Computed values

- orthorhombic VPtSi (Pnma): r²SCAN (remark: not the ground state) formation energy -0.72 eV/atom
- YSc3C2S2 (P3m1): HSE06 (remark: doubtful: it includes the strain energy of another functional's geometry) formation energy -1.49 eV/atom